C10H6Se2 [P-1, triclinic] was studied in optPBE-vdW, where its calculated band gap equals 2.3 eV.
CsH2O8P2Sc [P21/c, monoclinic] (uniaxial strain ∥ [100]: +4.5%) was studied in hybrid DFT (HSE06), where its calculated band gap equals 6.8 eV.
Within hybrid DFT (HSE06), BaSrLaTaO6 [Cm] (+3% uniaxial strain along [001]) is found to have a calculated band gap of 5.1 eV.
Within DFT-PBEsol, Mo2FeTe4 [P-1] is found to have a calculated band gap of 0.0 eV.
Sc6SeTe8 [P3m1] (+2% biaxial strain in the (0001) plane, other dimensions held) was studied in SCAN+rVV10, where its calculated band gap equals 0.9 eV.
Within WC, Cd3SeTe2 [Immm, orthorhombic] is found to have a calculated band gap of 0.0 eV.
BaBiCs [P4/nmm, tetragonal] (at p = 3 GPa) was studied in DD-RSH-CAM, where its calculated band gap equals 1.5 eV.
Ca3S4SeSr3Te [C2, monoclinic] was studied in hybrid DFT (HSE06), where its calculated band gap equals 2.9 eV.
CsCl-type CoSi [Pm-3m, cubic] (under biaxial strain of -3% in the (001) plane) was studied in DFT (r2SCAN), where its calculated band gap equals 0.0 eV.
AuBa2IO2 [R-3m, rhombohedral] was studied in hybrid DFT (HSE06), where its calculated band gap equals 3.5 eV.
Within evGW@r2SCAN, InAlO3 [R3c] (-0.5% biaxial strain in the (0001) plane) is found to have a calculated band gap of 5.0 eV.
Within hybrid DFT (HSE06), Mg2MnO6W [P21/c, monoclinic] (opposite spins on successive (001) layers) is found to have a calculated band gap of 2.1 eV.
Within GLLB-SC, Br2IRb [R-3m, rhombohedral] (uniaxial strain ∥ [0001]: -1.2%) is found to have a calculated band gap of 3.8 eV.
ZnInPSe [R3m] was studied in CAM-B3LYP, where its calculated band gap equals 4.3 eV.
Within PBEsol+U, GdGePt3 [P4mm, tetragonal] is found to have a calculated band gap of 0.0 eV.
Within DFT-PBEsol, Ag3SSe3Ta [R3m, rhombohedral] (under biaxial strain of -2% in the (11-20) plane) is found to have a calculated band gap of 1.5 eV.
Within hybrid DFT (HSE06), CaRh3Si2 [P6/mmm] is found to have a calculated band gap of 0.0 eV.
Within DFT (r2SCAN), CoPt2Ni9 [P4/mmm] (+0.8% uniaxial strain along [100]) is found to have a calculated band gap of 0.0 eV.
Within hybrid DFT (HSE06), Sr3Ca5Ni2S12 [R32] (-0.8% biaxial strain in the (11-20) plane) is found to have a calculated band gap of 1.0 eV.
C4HN5 [P21/c, monoclinic] (uniaxial strain ∥ [100]: +0.5%) was studied in rVV10, where its calculated band gap equals 3.8 eV.
Within hybrid DFT (HSE06), KLaO6Ti2 [C2/m, monoclinic] is found to have a calculated band gap of 5.2 eV.
Within r2SCAN+D3(BJ), BaSb [P-6m2, hexagonal] is found to have a calculated band gap of 0.4 eV.
MgSe6Zn5 [P3m1, trigonal] was studied in PBE0@PBE, where its calculated band gap equals 3.2 eV.
Within hybrid DFT (HSE06), AlPdTi [P63/mmc, hexagonal] is found to have a calculated band gap of 0.0 eV.